Calculated properties

1. titanium monoxide, (11-20) slab, about 8 Å thick, with Sn for the outermost Ti: rVV10 near-Fermi-level density of states (DOS, window half-width ≈ 0.2 eV) 0.501 states/eV per atom
2. rocksalt lead telluride [Fm-3m], neutral Pb-on-Te antisite defect (Pb_Te), 32-atom cell, Te-rich: PBE (remark: doubtful: it includes the strain energy of another functional's geometry) formation energy E_f 2.97 eV
3. ordered Ge0.5Si0.5O2 [P21/c]: SevenNet-0 (machine-learned potential) mean atomic volume 8.8 Å³ per atom
4. HfSn2S5Se [Cm]: PBE+D3(BJ) mean atomic volume 23.1 Å³ per atom
5. Mn2Sb [P4/nmm], (100) surface, 9.7 Å film: PBEsol (remark: not the ground state; doubtful: the cells may differ in a second way, such as a distortion that only some of them made, so their differences needn't come from the stated change) specific surface energy 1.54 J/m^2
6. Mg4ZnCdO6 [Pm]: PBEsol S-wave velocity of the polycrystalline material 4.172 km/s, elastic-constant Debye temperature TD 639.8 K
7. gold (111) surface [Fm-3m], 11.7 Å film: LDA near-Fermi-level density of states (DOS, window half-width ≈ 0.2 eV) 0.304 states/eV per atom
8. calcium nitride hydride (10-10) surface [P-3m1], 9.0 Å film: HSE06@PBE electron affinity 1.07 eV
9. Ti3CN2 [Immm]: PBEsol heat of formation -1.64 eV per atom
10. PtSSe [P21/m], neutral S vacancy, 24-atom cell: rev-vdW-DF2 (remark: doubtful: the average over energy may be far from the value at the Fermi level itself, and can even change the other way) near-Fermi-level density of states (DOS, window half-width ≈ 0.4 eV) 0.261 states/eV per atom
11. Ga6P5As [P3m1], neutral P vacancy (V_P) (site 2 of 5), 36-atom cell: PBEsol (remark: doubtful) total spin magnetic moment of the cell 0.003 μ_B, maximum site-projected spin moment 0.000 μ_B
12. beta-silicon nitride: r2SCAN computed minimum direct band gap 5.204 eV; vs experiment: Si3N4 (c (cubic), Fd-3m): band gap = 4.8 eV